BEEF-vdW gives ZnPdLaGe2 [#119] (-1% (110) biaxial strain) a density of states within about 0.2 eV of the Fermi energy of 0.276 states/eV per atom, a strain energy per atom of 1.960 meV atom⁻¹ and an average in-plane stress (σ_xx + σ_yy)/2 (tensile > 0) of -1.498 GPa. optB88-vdW predicts that Zr2InScN4 [#65] has a density of states within about 0.2 eV of the Fermi energy of 0.252 states/eV per atom. r2SCAN meta-GGA gives Mo4W3Nb2 [#164] (+0.5% (0001) biaxial strain) a density of states within about 0.2 eV of the Fermi energy of 0.443 states/eV per atom, a strain energy per atom of 1.011 meV atom⁻¹ and an average in-plane stress (σ_xx + σ_yy)/2 (tensile > 0) of 2.017 GPa. SCAN+rVV10 predicts that Sn2AuSb [#166] (+1% (0001) biaxial strain) has a density of states within about 0.2 eV of the Fermi energy of 0.474 states/eV per atom, a ⟨v_F⟩ of 9.369 10⁵ m/s, a strain energy per atom of 1.185 meV atom⁻¹ and an average in-plane stress (σ_xx + σ_yy)/2 (tensile > 0) of 0.535 GPa. DFT-LDA gives NiSi [#59] (cell parameters taken from NiAl) a density of states within about 0.2 eV of the Fermi energy of 0.264 states/eV per atom and a ⟨v_F⟩ of 4.540 10⁵ m/s. WC gives Ni4PdFe [#216] a density of states within about 0.2 eV of the Fermi energy of 1.161 states/eV per atom, a DOS spin polarization near E_F of -42.32 % and a largest on-site spin moment of 3.085 Bohr magnetons. PBEsol+SOC gives CrVB2 [#38] (under 10 GPa) a density of states within about 0.2 eV of the Fermi energy of 0.536 states/eV per atom. WC predicts that CoSi [#62] has a density of states within about 0.2 eV of the Fermi energy of 0.557 states/eV per atom. r2SCAN meta-GGA predicts that W2ZrTa3 [#123] (cell parameters taken from Ta3NbW2) has a density of states within about 0.2 eV of the Fermi energy of 0.905 states/eV per atom. DFT (PBEsol) gives LaGa6Si [P4/mmm] (on the lattice of LaGa6Al) (remark: doubtful) a density of states within about 0.2 eV of the Fermi energy of 0.401 states/eV per atom. DFT (PBEsol) predicts that GaRuZr [#189] has a density of states within about 0.2 eV of the Fermi energy of 0.302 states/eV per atom, a Hill-averaged shear modulus G_H of 95.03 GPa, a Young's modulus E in the Hill approximation of 243.2 GPa, an elastic stiffness c11 of 308.4 GPa, an elastic stiffness c12 of 125.5 GPa and an elastic stiffness c13 of 137.9 GPa. HSE12 predicts that tetragonal MoB (+1.6% (100) biaxial strain) has a density of states within about 0.2 eV of the Fermi energy of 0.243 states/eV per atom, a strain energy per atom of 11.22 meV atom⁻¹ and an average in-plane stress (σ_xx + σ_yy)/2 (tensile > 0) of 10.93 GPa.